DD-PBE0 on HSE06 geometries run on GaN, technetium-for-gallium substitution, charge +1, spin 1/2, about Cs symmetry, nucleus: Ga with 4 N at 1.92 to 2.01 Å, 3.12 Å from the atom with the most spin finished: ⁶⁹Ga nuclear quadrupole coupling eQV_zz/h = 23.0 MHz, spin density integrated over the atom's Voronoi cell = 0.012 electrons